DFT results

Compound & Symmetry & Case & Theory & Computed Kane parameter E$_p$ for the transition across the lowest direct bandgap [eV] \\
\hline
barium orthoarsenate (Ba$_3$(AsO$_4$)$_2$) & R-3m, rhombohedral & gap: HSE06, wavelength: 589, thickness: 500 & r2SCAN & 0.00 \\
BaBr$_4$Cs$_2$ & I-42d, tetragonal & gap: HSE06, wavelength: 589, thickness: 500 & r2SCAN+rVV10 & 2.28 \\
AuCl$_3$Rb & I4/mmm, tetragonal & gap: HSE06, wavelength: 589, thickness: 500 & r2SCAN+rVV10 & 3.17 \\
cadmium(II) telluride (CdTe) & - & gap: HSE06, wavelength: 589, thickness: 500 & r2SCAN+rVV10 & 12.16 \\
Ca$_2$H$_6$Zn & Fm-3m, cubic & gap: HSE06, wavelength: 589, thickness: 500 & r2SCAN & 0.00 \\
CsRb2Na3P2 & P3m1 & gap: HSE06, wavelength: 589, thickness: 500 & r2SCAN & 0.56 \\
F$_6$VZr & Fm-3m, cubic & gap: HSE06, wavelength: 589, thickness: 500 & r2SCAN+U & 0.00 \\
K2MgCdBr6 & Pmn21 & gap: G0W0, wavelength: 589, thickness: 500 & r2SCAN & 1.13 \\
Cu$_6$NbS$_8$Ta & F-43m, cubic & gap: HSE06, wavelength: 589, thickness: 500 & r2SCAN & 0.00 \\
Rb5NaSe3 & Amm2 & gap: G0W0, wavelength: 589, thickness: 500 & r2SCAN+rVV10 & 1.16 \\
Cs2PtP2 & Cmcm & gap: HSE06, wavelength: 589, thickness: 500 & r2SCAN+rVV10 & 0.10 \\
MnNb$_2$O$_9$Sr$_3$ & P321, trigonal & gap: HSE06, wavelength: 589, thickness: 500 & r2SCAN+U & 0.01 \\
Ba$_2$ClSb & Pnma, orthorhombic & gap: HSE06, wavelength: 589, thickness: 500 & r2SCAN+rVV10 & 1.80 \\
Ag$_2$S$_4$SiSr & I-42m, tetragonal & gap: HSE06, wavelength: 589, thickness: 500 & r2SCAN+rVV10 & 0.00 \\
F$_{13}$K$_5$Th$_2$ & Amm2, orthorhombic & gap: HSE06, wavelength: 589, thickness: 500 & r2SCAN & 0.19 \\
Ag$_2$F$_6$IrLi & R-3, rhombohedral & gap: HSE06, wavelength: 589, thickness: 500 & r2SCAN & 0.00 \\
KLaO2 & R-3m & gap: HSE06, wavelength: 589, thickness: 500 & r2SCAN & 0.65 \\
cesium hexachlorotantalate(V) (CsTaCl$_6$) & C2/c, monoclinic & gap: HSE06, wavelength: 589, thickness: 500 & r2SCAN & 0.00 \\
ferrous oxide (FeO) & C2/c, monoclinic & gap: HSE06, wavelength: 589, thickness: 500 & r2SCAN+U & 0.00 \\
AsBaFZn & P4/nmm, tetragonal & gap: G0W0, wavelength: 808, thickness: 500 & r2SCAN & 0.00 \\
BaH$_3$Na & I4/mcm, tetragonal & gap: HSE06, wavelength: 589, thickness: 500 & r2SCAN & 0.00 \\
O$_4$S$_2$Th$_3$ & I4/mmm, tetragonal & gap: G0W0, wavelength: 589, thickness: 500 & r2SCAN+rVV10 & 0.00 \\
caesium cadmium bromide (CsCdBr$_3$) & Imma, orthorhombic & gap: HSE06, wavelength: 589, thickness: 500 & r2SCAN+rVV10 & 0.00 \\
AgBi$_2$I$_3$O$_2$ & P4/nmm, tetragonal & gap: HSE06, wavelength: 589, thickness: 500 & r2SCAN+rVV10 & 0.15 \\
ThTeI2 & C2/m & gap: HSE06, wavelength: 589, thickness: 500 & r2SCAN+D4 & 0.01 \\
BiBr$_5$Ca$_4$ & C2/m, monoclinic & gap: HSE06, wavelength: 589, thickness: 500 & r2SCAN+rVV10 & 1.20 \\
B$_5$Li$_3$Na$_2$O$_{10}$ & P2$_1$/c, monoclinic & gap: HSE06, wavelength: 589, thickness: 500 & r2SCAN & 0.00 \\
tribarium silicate (Ba$_3$SiO$_5$) & I4/mcm, tetragonal & gap: G0W0, wavelength: 589, thickness: 500 & r2SCAN & 0.00 \\
S$_4$TaTl$_3$ & I-43m, cubic & gap: HSE06, wavelength: 589, thickness: 500 & r2SCAN+rVV10 & 0.00 \\
BiLuO$_3$ & Pnma, orthorhombic & gap: HSE06, wavelength: 589, thickness: 500 & r2SCAN & 0.00 \\
(POCl3)(Cl2) & Pc & gap: HSE06, wavelength: 589, thickness: 500 & r2SCAN+D4 & 0.05 \\
sodium metaborate (NaBO$_2$) & R-3c, rhombohedral & gap: HSE06, wavelength: 589, thickness: 500 & r2SCAN & 0.02 \\